{"formula": "olivine-type Mg₂SnS₄", "case": "+1.2% uniaxial deformation along [010]", "xc": "DFT (PBE)", "longest distance from Sn to its first shell of neighbours [Å]": 2.432, "mean transverse strain [%]": -0.301}
{"formula": "TiSnS4", "sg": "Imma", "xc": "DFT (PBEsol)", "longest distance from Sn to its first shell of neighbours [Å]": 2.605}